Simulation summary

compound & method & remark & formation energy per atom [eV atom⁻¹] \\
\hline
glassy SiScAlTiON (14.2 at.% Si, 11 at.% Sc, 10.2 at.% Al, 3.9 at.% Ti, 45.4 at.% O and 15.1 at.% N) & r2SCAN meta-GGA & a learned potential made the glass & -2.701 \\
glassy SiSrON (22.3 at.% Si, 21.4 at.% Sr, 37.2 at.% O and 19.2 at.% N) & r2SCAN meta-GGA & a learned potential made the glass & -2.445 \\
glassy Se-Te-Sb-As (23.8 at.% Te, 23 at.% Sb and 19 at.% As, balance Se) & r²SCAN+D3 & a learned potential made the glass & -0.0377 \\
glassy Se-As-Ge (24 at.% As and 21.5 at.% Ge, balance Se) & r²SCAN+D3 & a learned potential made the glass & -0.102 \\
amorphous Ge33As27Te32.8Se7.2 & r²SCAN+D3 & a learned potential made the glass & 0.0494 \\
glassy Te-Ge-As-Si-Se (18 at.% Ge, 16 at.% As, 15 at.% Si and 9.2 at.% Se, balance Te) & r²SCAN+D3 & a learned potential made the glass & 0.0107 \\
glassy Te-Se-As (26.9 at.% Se and 23 at.% As, balance Te) & r²SCAN+D3 & a learned potential made the glass & 0.0644 \\
glassy SiTaON (24.4 at.% Si, 11 at.% Ta, 41.4 at.% O and 23.3 at.% N) & r2SCAN meta-GGA & a learned potential made the glass & -2.139 \\
amorphous As12Ga11Ge11Se34.3Te31.7 & r²SCAN+D3 & a learned potential made the glass & -0.146 \\
glassy silicon magnesium oxide (Si$_{0.78}$Mg$_{0.22}$O$_{1.78}$) & r2SCAN meta-GGA & a learned potential made the glass & -2.897 \\
glassy silicon strontium tantalum oxide (Sr/(Si+Sr+Ta) = 0.39, Ta/(Si+Sr+Ta) = 0.22) & r2SCAN meta-GGA & a learned potential made the glass & -3.119 \\
glassy silicon scandium magnesium oxide (Si$_{0.76}$Sc$_{0.14}$Mg$_{0.1}$O$_{1.83}$) & r2SCAN meta-GGA & a learned potential made the glass & -2.996 \\
glassy Ge-Se-Te-Ga (33.4 at.% Se, 19.6 at.% Te and 9 at.% Ga, balance Ge) & r²SCAN+D3 & a learned potential made the glass & -0.146 \\
glassy aluminum silicon oxide (Si/(Al+Si) = 0.5) & r2SCAN meta-GGA & a learned potential made the glass & -2.982 \\
amorphous Ge38Si19Se43 & r²SCAN+D3 & a learned potential made the glass & -0.102 \\
glassy silicon aluminum lanthanum oxide (Al/(Si+Al+La) = 0.28, La/(Si+Al+La) = 0.12) & r2SCAN meta-GGA & a learned potential made the glass & -3.07 \\
glassy aluminum silicon yttrium oxide (Si/(Al+Si+Y) = 0.32, Y/(Al+Si+Y) = 0.29) & r2SCAN meta-GGA & a learned potential made the glass & -3.254 \\
glassy Se-As-Si (34 at.% As and 11.5 at.% Si, balance Se) & r²SCAN+D3 & a learned potential made the glass & -0.145 \\
glassy lanthanum silicon tantalum oxide (Si/(La+Si+Ta) = 0.47, Ta/(La+Si+Ta) = 0.06) & r2SCAN meta-GGA & a learned potential made the glass & -3.332 \\
glassy Se-Ge-As-Ga (26 at.% Ge, 24 at.% As and 6 at.% Ga, balance Se) & r²SCAN+D3 & a learned potential made the glass & -0.128 \\
glassy Ge-Te-Se-Ga (32.9 at.% Te, 20.1 at.% Se and 7 at.% Ga, balance Ge) & r²SCAN+D3 & a learned potential made the glass & -0.0786 \\
glassy lanthanum aluminum silicon oxide (Al/(La+Al+Si) = 0.26, Si/(La+Al+Si) = 0.2) & r2SCAN meta-GGA & a learned potential made the glass & -3.425 \\
glassy Te-As-Ge-Ga (27 at.% As, 18 at.% Ge and 10 at.% Ga, balance Te) & r²SCAN+D3 & a learned potential made the glass & 0.00296 \\
amorphous As24Si11.5Ga11Se53.5 & r²SCAN+D3 & a learned potential made the glass & -0.274 \\